Computed values

compound & space group & theory & result \\
\hline
yttrium selenite & P$\bar{1}$, triclinic & HSE06 & calculated bandgap 5.53 eV \\
Pt$_2$TiAl & Pmmm, orthorhombic & r²SCAN & single-crystal elastic constant C44 101 GPa; single-crystal elastic constant C55 114 GPa; single-crystal elastic constant C66 82.0 GPa \\
Ca$_5$TaN$_5$ & Pbcm, orthorhombic & r²SCAN & dE_g/dP 16.1 meV/GPa; calculated bandgap volume deformation potential α$_V$ -1.50 eV; calculated rate of change of the minimum vertical gap with the natural logarithm of volume -1.13 eV; inverse volume compressibility 93.3 GPa \\
AgAl & R-3m & r²SCAN & real relative permittivity (n² − k²) at 633 nm -25; ε″(633 nm) 21 \\
YbHgSn & P6$_3$mc, hexagonal & r²SCAN & PDOS(E$_F$) of ytterbium 5d orbitals per eV per atom of Yb 0.19; PDOS(E$_F$) of ytterbium 4f orbitals per eV per atom of Yb 0.21; PDOS(E$_F$) of mercury 5d orbitals per eV per atom of Hg 0.016; PDOS(E$_F$) of tin 5s orbitals per eV per atom of Sn 0.014; PDOS(E$_F$) of tin 5p orbitals per eV per atom of Sn 0.14 \\
RbNaMgBr$_4$ & P2$_1$/m, monoclinic & r2SCAN+rVV10 & Rb 4p electron count per atom (filled states) 6.0; centroid of the occupied Rb 4p PDOS (E$_{VBM}$ = 0) -9.16 eV; Br 4p electron count per atom (filled states) 5.7; centroid of the occupied Br 4p PDOS (E$_{VBM}$ = 0) -1.11 eV \\
PaGeO$_4$F & C2/m, monoclinic & r²SCAN & electron effective mass along [010] 26 m_0; electron m* at 8° relative to the c axis 36 m_0 \\
Sr$_2$Pt$_3$ZnSi$_4$ & P$\bar{4}$m2, tetragonal & r²SCAN & atomic volume 18.4 Å^3/atom \\